## HfS2Br2, Te_S defect (site 2 of 2) in a sheet, 1 in every 12 substituted
r2SCAN meta-GGA results
substitution energy: 0.97 eV

## hexagonal delafossite ScCuO2
DD-RSH-CAM results
calculated widest gap near the Fermi level: 4.647 eV
calculated gap between filled and empty levels: 4.647 eV
experiment: ScCuO2 (phase not stated): optical gap = 3.3 eV

## FeSi-type RuSi (P213)
DFT (PBEsol) results
remark: doubtful: the gap is so narrow that the bands may be inverted
hole mass (harmonic mean over directions): 1.379 m_e

## tetragonal YbCuSb2 (P4/nmm)
HISS results
density of states within about 0.2 eV of the Fermi level: 0.348 states/eV per atom

## trigonal Pb2SnS2Se (P-3m1), (10-10) facet, slab thickness = 10.9 Å
DFT (PBEsol) results
electron affinity: 4.10 eV

## rhombohedral Ti4CrC2N3 (R3m), S_N defect (site 1 of 3), 1 in every 12 substituted
HSE06 hybrid DFT results
largest spin moment on one atom: 2.580 μB

## monoclinic Bi2TeSeS (C2/m)
r2SCAN+D3(BJ) results
volume: 30.0 Å³/atom

## NbTa3C2 (C2/m)
DFT-LDA results
density of states within about 0.4 eV of the Fermi level: 0.344 states/eV per atom

## monoclinic Cd4Hg6Se4Te5S (Pm)
PET-OMat-S (machine-learned potential) results
bulk modulus: 37 GPa

## hexagonal Y3PdZn3Si2 (P-62m), (10-10) facet, slab thickness = 17.6 Å
r2SCAN meta-GGA results
density of states within about 0.2 eV of the Fermi level: 0.421 states/eV per atom

## monoclinic Sc4InAlN6 (Pm), neutral V_Sc defect (site 1 of 4), 24-atom cell, chemical potentials of the pure elements
r2SCAN+rVV10 results
remark: doubtful: it includes the strain energy of another functional's geometry
formation energy: 9.88 eV

## A-site-ordered perovskite CaMn3V4O12
LDA+U results
density of states within about 0.4 eV of the Fermi level: 0.269 states/eV per atom
spin polarisation near the Fermi level: 100 %
largest spin moment on one atom: 4.011 μB